Computed values

O hopping along O-Si⁴⁺-O in amorphous SiO2, model A (around 122: Si-O-Si 155° and 141°) | PET-MAD (a learned potential) | net energy change on hopping 0.322 eV | activation barrier Ea for the diffusion jump 2.17 eV